At the HISS level, hafnium substituting for indium near the interface of amorphous HfO₂ on amorphous In₂O₃ (site in the amorphous In₂O₃ film, 1.6 Å off interface 1, CN = 6 (O)) (remark: one site in one model; shallow levels aren't counted) shows an only stable charge state within the gap of amorphous In₂O₃ of 1 e.